Simulation summary

r2SCAN+D3(BJ)-ATM run on As4 Bi3 Ga4 In4 Sb1 (R3m) finished: mixing enthalpy with respect to R3m InGaAsBi and R3m InGaAsSb = 1.415 meV/atom
LDA+SOC run on In4Ga4As4BiSb3 (R3m) (remark: doubtful: it includes the strain energy of another functional's geometry) finished: mixing enthalpy with respect to R3m InGaAsBi and R3m InGaAsSb = 2.750 meV/atom